Simulation summary

According to RPBE ΔSCF on r2SCAN+rVV10 geometries, an O atom (bonded to H and C, and to 2 Mo of the surface) of intact adsorbed EtOH on Mo(110), with half a layer of O in threefold hollows (2×1) (coverage 0.89 per nm²) (remark: not checked against measurements) has a core-level O 1s binding-energy shift (relative to O bonded to H and C in gaseous EtOH, after adding the adsorbate-free surface's work function) of 0.00 eV.

According to B2GP-PLYP-D3(BJ)//ωB97X-D3(BJ), the gas-phase dissociative electron attachment e⁻ + COS → CS⁻ + O (remark: not checked against measurements) has a thermodynamic energy threshold E_thr at 0 K of 6.93 eV.